Computed values

GaIn₃Se₄ (space group P6̄m2), P_Se defect (site 1 of 4), 1 out of 24 | LDA | calculated electronic gap between occupied and empty levels 0.000 eV
Hg2ZnSTe2 (space group Cm), neutral Hg-on-Te antisite (site 3 of 4), 36-atom cell | r2SCAN | calculated electronic gap between occupied and empty levels 0.020 eV
BaSrGa4O8 (space group Imm2), Zn substituting for Ga, 1 in 8 | r2SCAN0 | calculated electronic gap between occupied and empty levels 3.554 eV | total magnetic moment per cell 1 Bohr magnetons | highest spin magnetic moment among all atomic sites 0.734 Bohr magnetons
Cd₅HgS₂Se₄ (space group P3), Au_Cd defect (next to 1 S and 3 Se), 1 out of 15 | PBEsol | calculated electronic gap between occupied and empty levels 0.000 eV
skutterudite As₃Rh, Fe_Rh defect, 1 out of 8 | HSE06 | calculated electronic gap between occupied and empty levels 0.000 eV
Al₄NP₃ (space group Amm2) | r2SCAN | calculated electronic gap between occupied and empty levels 0.102 eV
B₁₁PdSi₄ (space group P1), intermediate pair configuration | HSE06 (remark: doubtful: the k-points may have missed a band edge, or a crossing of bands) | calculated electronic gap between occupied and empty levels 0.134 eV
Al₃As₃Ga₅P₅ (space group P1), neutral Va_Ga defect (site 3 of 5), calculated in a cell of 32 atoms | r2SCAN (remark: doubtful: the moment doesn't fit the electron count, so bands are partly filled on this k-mesh) | calculated electronic gap between occupied and empty levels 0.000 eV